Calculated properties

8H-SiC (space group P63mc) was studied in DD-RSH-CAM, where its calculated widest gap near the Fermi level equals 2.972 eV and its calculated gap between filled and empty levels equals 2.972 eV. In experiments on it, the band gap is 2.86 eV (8H, indirect, exciton gap).

Within HSE06, the Fe_Ti defect in V₂Ti₂O₇ (space group #12) (1 in every 6 substituted) (remark: doubtful: the run may have ended in a false, metastable or unconverged electronic or spin state) is found to have a calculated widest gap near the Fermi level of 0.774 eV, a calculated gap between filled and empty levels of 0.774 eV, a net spin moment of the cell of 14 μB and a largest spin moment on one atom of 3.116 μB.

Within DD-r2SCANH, the Al_Cu defect in RaCuB₂O₅ (space group #5) (Al doping level: 20%) (remark: doubtful: the cell's symmetry or starting geometry may have kept it from a lower structure) is found to have a calculated widest gap near the Fermi level of 3.071 eV.

Within HSE06, Cs₂Ca₂PAs (space group #99) is found to have a calculated widest gap near the Fermi level of 2.307 eV and a calculated gap between filled and empty levels of 2.307 eV.

Ga₆AlP₄As₃ (space group #44) was studied in HSE06, where its calculated widest gap near the Fermi level equals 2.040 eV and its calculated gap between filled and empty levels equals 2.040 eV.

The Ga_Cr defect in BaCrP₂O₇ (space group #2) (1 in every 4 substituted) was studied in DD-RSH-CAM, where its calculated widest gap near the Fermi level equals 3.446 eV, its calculated gap between filled and empty levels equals 3.446 eV, its net spin moment of the cell equals 13 μB and its largest spin moment on one atom equals 3.427 μB.

Within MGGAC, the Al_In⁰ defect (site 4 of 4) in ordered In₀.₆₂₅Al₀.₃₇₅As (space group #16) (32-atom simulation cell) is found to have a calculated widest gap near the Fermi level of 1.920 eV and a calculated gap between filled and empty levels of 1.920 eV.

The Hᵢ⁰ defect in InAl₂N₃ (space group #44) (54-atom simulation cell) was studied in r²SCAN, where its calculated widest gap near the Fermi level equals 2.097 eV and its calculated gap between filled and empty levels equals 0.000 eV.